Calculated properties

Within r2SCAN+rVV10, the etch step (*O)2SiCl2 + HCl(g) → (*O)SiCl3 + *OH (HCl breaking the Si-O back bond; once the site has reacted with 1 HCl) on single-silanol-terminated (101) surface of α-cristobalite SiO₂ with a hydroxyl density of 4.9 nm⁻² (1.63 nm² cell) is found to have a Si-Cl distance at the transition state (a bond that the reaction forms) of 2.48 Å, a O-H distance at the transition state (a bond that the reaction forms) of 1.07 Å, a chlorine–hydrogen separation in the transition state for the bond that breaks of 1.71 Å and a silicon–oxygen separation in the transition state for the bond that breaks of 1.78 Å.